| Formula | Case | Functional | Remark | Isotropic hyperfine parameter a(⁶⁹Ga) [MHz] | Axial hyperfine coupling constant b of ⁶⁹Ga (with A∥ = a + 2b) [MHz] |
|---|---|---|---|---|---|
| hexagonal gallium nitride | H_i–V_Ga center, charge 0, spin 1, about Cs symmetry, nucleus: Ga with 4 N at 1.93 to 1.95 Å, 1.93 Å from the atom with the most spin, mean of 2 alike, the higher in isotropic coupling's size of 2 such | HSE06 | the isotropic part lacks core polarization | -50.8 | -0.38 |
| beta-gallium oxide | Mn_Ga, charge 0, spin 2, on the Ga site with 6 O at a mean 2.00 Å, about C1 symmetry, nucleus: Ga with 4 O at 1.81 to 1.87 Å, 3.35 Å from the atom with the most spin | PBEsol on HSE06 geometries | the isotropic part lacks core polarization | 14.3 | 0.64 |